Computed values

At the r2SCAN on HSE06 geometries level, a N–vacancy defect pair (N_O–v_O) in C-type O3Y2 (charge +2, spin 1/2, about C1 symmetry, nucleus: Y with 4 O at 2.16 to 2.24 Å and 1 N at 2.21 Å, 2.21 Å from the atom with the most spin) (remark: the isotropic part lacks core polarization) shows an isotropic ⁸⁹Y hyperfine coupling a of -31.1 MHz and an axial ⁸⁹Y hyperfine coupling b (A∥ = a + 2b) of -8.62 MHz.